Q: What does r2SCAN meta-GGA give for Mo2WTa3 (space group P4/mmm, No. 123)?
A: The near-Fermi-level density of states (DOS, window half-width ≈ 0.2 eV) is 0.707 states/eV per atom.

Task: estimate the DFT-LDA result for the (100) facet of Al6Ti (space group C2/m, No. 12) (d_slab = 14.2 Å).
Answer: near-Fermi-level density of states (DOS, window half-width ≈ 0.2 eV) 0.583 states/eV per atom

Task: estimate the r2SCAN meta-GGA result for Ru3Sc4Si (space group P4/mmm, No. 123).
Answer: near-Fermi-level density of states (DOS, window half-width ≈ 0.2 eV) 0.483 states/eV per atom

Q: What does rVV10 give for a sheet of AgS2 (space group Fmmm) (2 layers)?
A: The near-Fermi-level density of states (DOS, window half-width ≈ 0.2 eV) is 0.149 states/eV per atom.

Task: estimate the DFT (PBEsol) result for the (11-20) facet of IrBa (space group R-3m, No. 166) (d_slab = 6.5 Å) (remark: doubtful).
Answer: near-Fermi-level density of states (DOS, window half-width ≈ 0.2 eV) 0.896 states/eV per atom

Q: What does DFT (PBEsol) give for the (100) facet of UAsS (space group I4/mmm, No. 139) (d_slab = 7.6 Å)?
A: The near-Fermi-level density of states (DOS, window half-width ≈ 0.2 eV) is 1.954 states/eV per atom, the near-EF spin polarization is 86.07 % and the highest spin moment of any atom is 1.710 Bohr magnetons.

Task: estimate the BEEF-vdW result for the (101) facet of Sn4AuNi (space group P4/mmm, No. 123) (d_slab = 14.9 Å) (remark: doubtful).
Answer: near-Fermi-level density of states (DOS, window half-width ≈ 0.2 eV) 0.501 states/eV per atom

Task: estimate the HSE12s result for the (110) surface of CoNi2Cu (space group P4/mmm) (7.0 Å film) (remark: doubtful: the cells may be in different spin or electronic states, so their differences needn't come from the stated change).
Answer: near-Fermi-level density of states (DOS, window half-width ≈ 0.2 eV) 0.254 states/eV per atom, near-EF spin polarization -14.53 % and highest spin moment of any atom 2.364 Bohr magnetons

Q: What does HSE06 hybrid DFT give for the (110) facet of Pt5Co3Fe2 (space group P4/mmm, No. 123) (d_slab = 7.6 Å) (remark: doubtful: the cells may be in different spin or electronic states, so their differences needn't come from the stated change)?
A: The near-Fermi-level density of states (DOS, window half-width ≈ 0.2 eV) is 0.329 states/eV per atom, the near-EF spin polarization is -30.91 % and the highest spin moment of any atom is 3.553 Bohr magnetons.

Task: estimate the HSE12s result for FeRhNi2 (space group I4/mmm).
Answer: near-Fermi-level density of states (DOS, window half-width ≈ 0.2 eV) 0.346 states/eV per atom, near-EF spin polarization -45.38 % and highest spin moment of any atom 3.600 Bohr magnetons

Task: estimate the v2-sregTM result for the (100) facet of CoLaGeN (space group P4/nmm, No. 129) (d_slab = 9.6 Å).
Answer: near-Fermi-level density of states (DOS, window half-width ≈ 0.2 eV) 0.482 states/eV per atom

Task: estimate the r2SCAN+rVV10 result for a freestanding sheet of GeTiSe3 (space group R-3, No. 148) (1-layer).
Answer: near-Fermi-level density of states (DOS, window half-width ≈ 0.2 eV) 0.535 states/eV per atom, near-EF spin polarization 68.02 % and highest spin moment of any atom 0.278 Bohr magnetons